First-principles data

Compound & Space group & Method & Remark & Result \\
\hline
CdI2-type vanadium diiodide & - & MACE-MPA-0+D3(BJ) (machine-learned potential) & without LO-TO splitting & highest zone-center phonon frequency 213 cm-1 \\
K₂Sn₂Se₅O & P1, #1 & DFT-r2SCAN & - & volume 31 Å³/atom \\